Simulation summary

a bilayer of SnSSe (Se-Sn-S from the bottom) on GaSe sliding from AbbA BcA to AbbA CaB stacking (sites labeled bottom to top, uppercase for anions and lowercase for cations, strained to the same lattice parameter) was studied in r2SCAN+rVV10 (remark: not checked against measurements; the shear stress is rough), where its peak interlayer shear stress (out of AbbA BcA stacking) equals 285 MPa.